Simulation summary

[vdW-DF-cx] Sc3H2FBr3I3 [Cm, No. 8] (remark: doubtful): hole effective mass (harmonic mean over directions) = 0.767 m0